adsorbed PH<sub>3</sub> on amorphous Ta<sub>2</sub>O<sub>5</sub> at an OH coverage of 4.7 groups per nm², undissociated, 0.79 molecules/nm²
functional: r²SCAN+rVV10
remark: one small patch, and a learned potential made the glass; the surface is metastable, as it has a lower form
shortest bond from adsorbate P to surface Ta: 2.87 Å
largest change in P-H bond length on adsorption: -0.009 Å